DFT results

CsAg$_{3}$Se$_{2}$ (001) surface (C2/m, monoclinic)
functional: r²SCAN
surface energy: 0.3 J/m^2

Mg$_{3}$CrO$_{6}$ (R-3, rhombohedral)
functional: r²SCAN
shear modulus: 76 GPa
modulus of elasticity: 196 GPa